Calculated properties

When orthorhombic sodium beryllate in No. 69 is calculated with DFT-HSE06, the calculated energy band gap is 4.73 eV.

When Ir2Si3 in Pbcn is calculated with DFT-r2SCAN, the calculated energy band gap is 0.00 eV.

We ran r²SCAN+U on rhombohedral Cu2AcLaO6 in No. 155 and found that its calculated energy band gap is 0.51 eV.

When orthorhombic Mg2PbO4 in No. 74 is calculated with DFT-r2SCAN, the calculated energy band gap is 1.71 eV.

We ran DFT-HSE06 on orthorhombic boron subarsenide in No. 53 and found that its calculated energy band gap is 1.66 eV. Measurements on B6As (R-3m) find a band gap of 3.2 eV.

We ran DD-r²SCANH with spin-orbit coupling on cubic barium oxide in No. 216 and found that its calculated energy band gap is 4.61 eV. Experiment gives BaO (Fm-3m) a band gap of 4.2 eV (single crystal).

When monoclinic cadmium pyroantimonate in No. 4 is calculated with DFT-r2SCAN, the calculated energy band gap is 0.52 eV.

When orthorhombic GeSb2Se5 in No. 55 is calculated with r²SCAN+rVV10, the calculated energy band gap is 0.00 eV.

We ran DFT-HSE06 on rhombohedral NiSrF6 in No. 148 and found that its calculated energy band gap is 4.11 eV.

We ran DFT-HSE06 on CuAu-ordered CuInS2 in P-4m2 and found that its calculated energy band gap is 1.13 eV. In the lab, CuInS2 (chalcopyrite) shows a band gap of 1.5 eV (direct, rounded value).

When BaV3Rh5 in Pnma is calculated with DFT-r2SCAN, the calculated energy band gap is 0.00 eV.

We ran DFT-HSE06 on CaB2C2 in Cmce and found that its calculated energy band gap is 1.01 eV.